Calculated properties

At the r²SCAN+rVV10 level, a loss peak (mostly the symmetric C-H stretch of CH3 bonded to O) in the infrared difference spectrum (after less before, reacting groups only, field normal to the surface, 20 cm-1 line width) of the step O-Hf(OMe)3* + H2S → O-Hf(OMe)2(SH)* + MeOH (earlier: Hf(OMe)4 monomer binds at O-H and loses OMe as MeOH) on SiO2(101) (α-cristobalite, 4.9 single silanols/nm²) (supercell cross-section 1.6 nm²) (remark: such values missed their lab check in r2SCAN+rVV10; the product may have lower forms) shows a vibrational frequency in the harmonic approximation of 2988 1/cm.